Calculated properties

tetragonal PaTcPO (space group P4/nmm) by DFT-r2SCAN => permittivity at 633 nm (ε1) -1.5, permittivity at 633 nm (ε2) 18
tetragonal Pd6Cu2Si (space group P42/mnm) by DFT-r2SCAN => permittivity at 633 nm (ε1) -8.3, permittivity at 633 nm (ε2) 18
orthorhombic ordered Zr0.5Ti0.5Ga (space group Pmmm) by DFT-r2SCAN => permittivity at 633 nm (ε1) 0.95, permittivity at 633 nm (ε2) 20
monoclinic W2Mo9 (space group C2/m) by DFT-r2SCAN => permittivity at 633 nm (ε1) 4.1, permittivity at 633 nm (ε2) 31
tetragonal Ac2Pt3GaSi4 (space group P-4m2) by DFT-r2SCAN => permittivity at 633 nm (ε1) 0.49, permittivity at 633 nm (ε2) 16
tetragonal Ba2AgGa4Ge3 (space group P-4m2) by DFT-r2SCAN => permittivity at 633 nm (ε1) -1.6, permittivity at 633 nm (ε2) 20
orthorhombic BiSb (bismuth antimonide) (space group Pmma) by r²SCAN+rVV10 => permittivity at 633 nm (ε1) -13, permittivity at 633 nm (ε2) 44
orthorhombic IrSb2 (space group Pnnm) by DFT-r2SCAN => permittivity at 633 nm (ε1) 14, permittivity at 633 nm (ε2) 11
tetragonal BaMg2Zn2 (space group I4/mmm) by DFT-r2SCAN => permittivity at 633 nm (ε1) -11, permittivity at 633 nm (ε2) 15
monoclinic Zr3Zn4Al2 (space group C2/m) by DFT-r2SCAN => permittivity at 633 nm (ε1) 3.0, permittivity at 633 nm (ε2) 18
orthorhombic Sc3PtC (space group Imma) by DFT-r2SCAN => permittivity at 633 nm (ε1) 8.5, permittivity at 633 nm (ε2) 12
orthorhombic Fe3Ge (space group Pmmn) by DFT-r2SCAN => permittivity at 633 nm (ε1) -2.2, permittivity at 633 nm (ε2) 19
tetragonal V4FeRh (space group P4/mmm) by DFT-r2SCAN => permittivity at 633 nm (ε1) 2.6, permittivity at 633 nm (ε2) 32
Sc3Zr5 (space group Cmmm) by DFT-r2SCAN => permittivity at 633 nm (ε1) -5.5, permittivity at 633 nm (ε2) 16
monoclinic ThTe2Cl2 (space group C2/m) by r²SCAN+rVV10 => permittivity at 633 nm (ε1) 1.1, permittivity at 633 nm (ε2) 3.4
Ca3ZnGa (space group Cmcm) by DFT-r2SCAN => permittivity at 633 nm (ε1) -9.1, permittivity at 633 nm (ε2) 8.6
cubic CuAl (space group Pm-3m) by DFT-r2SCAN => permittivity at 633 nm (ε1) -24, permittivity at 633 nm (ε2) 39
tetragonal Pd5BiSb (space group P4/mmm) by DFT-r2SCAN => permittivity at 633 nm (ε1) -7.7, permittivity at 633 nm (ε2) 18
Ca3Ir2Zn (space group R-3c) by DFT-r2SCAN => permittivity at 633 nm (ε1) -2.1, permittivity at 633 nm (ε2) 12
trigonal AcScZn2Al2 (space group P-3m1) by DFT-r2SCAN => permittivity at 633 nm (ε1) 1.6, permittivity at 633 nm (ε2) 22
orthorhombic Pd5Sn3 (space group Cmmm) by DFT-r2SCAN => permittivity at 633 nm (ε1) -4.8, permittivity at 633 nm (ε2) 15
monoclinic Ti3GaC (space group C2/m) by DFT-r2SCAN => permittivity at 633 nm (ε1) 6.0, permittivity at 633 nm (ε2) 17
cubic Sc4NiIn12 (space group Im-3m) by DFT-r2SCAN => permittivity at 633 nm (ε1) -7.5, permittivity at 633 nm (ε2) 28
hexagonal Y2Pt3Zn (space group P63/mmc) by DFT-r2SCAN => permittivity at 633 nm (ε1) 2.2, permittivity at 633 nm (ε2) 21
orthorhombic Mg14ZrGa (space group Amm2) by DFT-r2SCAN => permittivity at 633 nm (ε1) -24, permittivity at 633 nm (ε2) 20
monoclinic ZnGaAl (space group C2/m) by DFT-r2SCAN => permittivity at 633 nm (ε1) -43, permittivity at 633 nm (ε2) 38
tetragonal Ba2Sr5Bi3P2 (space group I4/mmm) by r²SCAN+rVV10 => permittivity at 633 nm (ε1) 11, permittivity at 633 nm (ε2) 3.0
Ti3Zn (space group I4/mmm) by DFT-r2SCAN => permittivity at 633 nm (ε1) -2.5, permittivity at 633 nm (ε2) 27
B2 LaMg (space group Pm-3m) by DFT-r2SCAN => permittivity at 633 nm (ε1) -9.7, permittivity at 633 nm (ε2) 18
cubic TiVWMo (space group F-43m) by DFT-r2SCAN => permittivity at 633 nm (ε1) 3.6, permittivity at 633 nm (ε2) 23
tetragonal Ba2Pt4AgSn3 (space group P-4m2) by DFT-r2SCAN => permittivity at 633 nm (ε1) -4.5, permittivity at 633 nm (ε2) 15
cubic ThTl3 (space group Pm-3m) by DFT-r2SCAN => permittivity at 633 nm (ε1) -15, permittivity at 633 nm (ε2) 18